First-principles data

TaCl5 adsorbate on a clean bixbyite In2O3(111) slab, 0.56 intact molecules per nm²
functional: r²SCAN+rVV10
remark: partly dissociated, with a bond stretched by over 18%; at best metastable, as a reacted form is lower in r2SCAN+rVV10
deformation energy of the surface: 1.06 eV
deformation energy of the adsorbate: 2.15 eV
interaction energy of the deformed adsorbate and surface: -6.28 eV
nonlocal dispersion term of the adsorption energy: -0.59 eV
zero-point energy change on adsorption: 0.02 eV
highest harmonic wavenumber of the adsorbate: 400 cm-1

amorphous In-Ga oxide (In:Ga = 2:1), In atom (bonded to 5 O; to 6 O without the defect; 2.34 Å from the defect) at an O vacancy holding one H (charge -1; as H on metal; the missing O was bonded to 4 In; nearest metals In at 2.1 Å, In at 2.2 Å, In at 2.3 Å, In at 2.4 Å and Ga at 2.7 Å)
functional: DFT (r2SCAN)
remark: not checked against measurements; a learned potential made the glass; it may ionize in a larger cell; metals trap two of the electrons, and in HSE06 such forms are almost never as stable as charge +1; without the cell's charged background, about 0.2 eV higher per unit of positive charge; with the core hole its sign may differ
initial-state In 1s binding-energy shift (relative to its element's mean in the defect-free film): 0.58 eV
initial-state In 1s binding-energy shift (relative to the same atom without the defect): 0.51 eV

hexagonal GeO2, hydrogen at an interstitial site adjacent to the oxygen vacancy, C2 geometry, q = -1
functional: PBEsol at r²SCAN's lattice
remark: the structure may be metastable in r2SCAN
bond length H-O (at the defect): 0.983 Å
distance H···O (to the nearest acceptor that the defect's H faces): 2.057 Å

fluorinated wurtzite-phase ZnO(10-10) carrying 11.9 F/nm², F atom (bonded to 2 Zn of the surface) of reacted MoF6 (split into F5MoO (with O from the slab, on Zn) and F (on Zn)), at a coverage of 0.75/nm²
functional: r²SCAN on r²SCAN+rVV10 geometries
remark: the surface is metastable, as it has a lower form; other products may be lower
Bader charge of F (ground state): -0.76 e
Bader charge of F (with the core hole, counting its charge): -0.05 e
adsorbate's gain of Bader electrons with the core hole (which overstates the charge transfer): 0.22

inward diffusion of O at the TiN(100) surface, most weakly bound atom of a 5.6 atoms/nm² O adlayer (4 per cell), the rest remaining adsorbed, from its most stable subsurface site within 2.15 Å of the surface to its most stable site at a depth of 2.15–4.3 Å
functional: RPBE on rescaled rev-vdW-DF2 geometries
remark: not checked against measurements; a host atom moved far off its site; the saddle leads to a state with a displaced host atom; not the effective barrier, as the route passes a lower minimum that would trap the atom
energy of the saddle point relative to the starting site (without zero-point energy): 2.08 eV

GaP [F-43m], interstitial Ni at the core of the pure-edge Lomer dislocation with Ga core atoms, Burgers vector 1/2⟨110⟩, line along ⟨110⟩, glide plane (001), core structure: 5/7 ring, one defect per 15.4 Å of line
functional: DFT (r2SCAN)
remark: the crystal between the cell's cores is strongly sheared
distance from Ni to its nearest atom (in the bulk, charge 0): 2.26 Å
Löwdin charge of Ni (in the bulk, charge 0): 0.52 e
relaxation volume (in the bulk, charge 0): 6.0 Å³

Si dangling bond (backed by three Si) with added H near the interface of HfO2/SiO2 on Si(001), distance from interface 4 0.7 Å, within Si, underside (001) face adjoining SiO2
functional: hybrid DFT (HSE06)
remark: one site in one model; a lower structure may be missing; this method missed its lab check
binding energy (positive if bound) relative to a free H atom (charge 0 before and after): 3.30 eV
binding energy (positive if bound) relative to a free H atom (Fermi level at the VBM of Si): 3.30 eV
binding energy (positive if bound) relative to a free H atom (Fermi level at mid-gap of Si): 3.30 eV
binding energy (positive if bound) relative to a free H atom (Fermi level at the CBM of Si): 2.95 eV

monoclinic ZrO2 [P2_1/c], substitutional cobalt impurity at the zirconium site, charge -1, spin 2, about C1 symmetry, nucleus: O with 1 Co at 1.95 Å and 2 Zr at 2.08 to 2.14 Å, 1.95 Å from the atom with the most spin
functional: PBEsol on HSE06 geometries
isotropic ¹⁷O hyperfine coupling a: -16.1 MHz
axial ¹⁷O hyperfine coupling b (A∥ = a + 2b): 4.01 MHz
quadrupole coupling eQVzz/h of ¹⁷O: -2.43 MHz
net spin on the atom (in its Voronoi cell): 0.204 electrons

amorphous ternary oxide containing gallium and zinc in a mole ratio of 1 to 1, Ga atom (neighbours O at 1.81, 1.88, 1.92, 2.04 and 2.08 Å; nearest metal Ga at 2.88 Å; 4.88 Å from the defect) at an O vacancy (charge +1; the missing O was bonded to 2 Ga and 1 Zn; nearest metals Ga at 1.6 Å, Ga at 2.0 Å, Zn at 2.4 Å, Zn at 3.1 Å and Zn at 3.2 Å)
functional: HSE06 on r²SCAN geometries
remark: a learned potential made the glass; this form is never the stable one in HSE06
net s spin on the atom (in its PAW sphere): 0.002 electrons
net p spin on the atom (in its PAW sphere): 0.003 electrons
net d spin on the atom (in its PAW sphere): 0.002 electrons

amorphous ternary oxide containing indium and zinc in a mole ratio of 2 to 1, O atom (bonded to 2 In and 1 Zn; 2.39 Å from the defect) at an O vacancy (charge 0; the missing O was bonded to 3 In and 1 Zn; nearest metals Zn at 1.8 Å, In at 1.8 Å, In at 2.5 Å, In at 2.7 Å and Zn at 3.8 Å)
functional: HSE06 on r²SCAN geometries
remark: such values missed their lab check; a learned potential made the glass
quadrupole coupling C_Q of ¹⁷O: 4.28 MHz

bilayer of GaSe-type Ga2SeTe (Te-Ga-Ga-Se from the bottom) on SnSe2 sliding from AbC AbbA to AbC BccB stacking, site order bottom to top, uppercase = anion, coherently strained layers
functional: r²SCAN+rVV10
remark: not checked against measurements
lattice constant: 3.866 Å
biaxial strain of the SnSe2 layer: 1.31 %
biaxial strain of the GaSe-type Ga2SeTe (Te-Ga-Ga-Se from the bottom) layer: -1.25 %
magnitude of the electrostatic potential step across a lone GaSe-type Ga2SeTe layer on this lattice: 0.339 V

reaction Al(iPr-amd)I* → Al(iPr-amd)* + I* on Al/Cu-terminated η2-CuAl(001) (axes b < c < a), iPr-amd: N,N'-diisopropylacetamidinate
functional: rev-vdW-DF2
remark: this method missed its lab check; the top lies below the separated reactants or products
activation barrier from the adsorbed reactant: 0.46 eV

α-cristobalite SiO2(101) with 4.9 single silanols per nm², loss peak (mostly the O-H stretch of hydrogen-bonded OH bonded to Si) in the infrared difference spectrum (after less before, reacting groups only, field normal to the surface, 20 cm-1 line width) of the step Zn-O-H* + HfCl4 → Zn-O-HfCl3* + HCl (earlier: ZnMe2 binds at O-H and loses Me as CH4, then H2O replaces the grafted group's Me with OH, releasing CH4), 1.6 nm² cell
functional: r²SCAN+rVV10
remark: such values missed their lab check in r2SCAN+rVV10; the product may have lower forms
harmonic wavenumber: 2988 cm-1

cleavage of the Si–O bond by aqueous HF2⁻ in the Si(OH)2F-OSi(OH)3 cluster model of SiO2, associative pathway, 4 additional explicit waters, etchant concentration 1 mol/L
functional: ωB97M-V/C-PCM//B3LYP-D4
remark: this method missed its lab check; the vibrations don't confirm a saddle
Gibbs energy barrier at 25 °C (largest rise from the reactants or any minimum reached first): 28.6 kJ/mol
log10 of the Eyring rate per bond in s⁻¹ (25 °C, 1 mol/L of etchant): 7.8

tetragonal P42/nmc phase of HfO2 with Ca on 3.12% of the cation sublattice, 1.56% of O sites vacant for charge compensation and a further 3.12% vacant without compensation, fully relaxed, single Hf31CaO61 SQS
functional: DFT (LDA)
remark: the same calculation in r2SCAN+rVV10 missed its lab check; the tetragonal cell is distorted, and is tetragonal only on average
mean static permittivity (at fixed strain): 33.2
lowest principal static permittivity (at fixed strain): 20.8
middle principal static permittivity (at fixed strain): 35.5
highest principal static permittivity (at fixed strain): 43.4

β-Ga2O3 [C2/m], N on O's site next to a vacancy of Ga, on the Ga site with 4 O neighbours at a mean 1.84 Å and the O site with 3 Ga neighbours at a mean 1.87 Å, net spin 1 μB at charge -1 and 0 μB at charge -2, in a metastable form at charge -1
functional: DD-r²SCAN
remark: one charge is never the lowest (negative U); the host also self-traps holes; such barriers missed their lab check, and real ones can be far lower
Marcus capture barrier (hole capture at charge -2): 0.24 eV